Calculated properties

crystal, space group, system, method, result
Cs5Cl4I, P4/mmm, -, GGA-PBE, bulk modulus 9 GPa
Ti2AgIn, P4mm, +2% uniaxial strain along [100], LDA, volume 17.0 Å³/atom